{"formula": "gallium aluminum telluride (GaAlTe3)", "sg": "C2/m, No. 12", "xc": "DFT-PBE", "mean distance from the Te site to its first shell of neighbours [Å]": 2.769}
{"formula": "ZrHf2GeO8", "sg": "Pm, No. 6", "xc": "SevenNet-l3i5 (machine-learned potential)", "volume [Å³ per atom]": 11.7}
{"formula": "chromium manganese germanide (Cr4Mn4Ge7)", "sg": "I4/mmm, No. 139", "xc": "DFT-PBE", "largest spin moment on one atom [μB]": 2.350}
{"formula": "tungsten titanium silicide (WTi3Si4)", "sg": "Pmm2, No. 25", "xc": "TPSS", "density of states within about 0.2 eV of the Fermi level [states/eV per atom]": 0.495}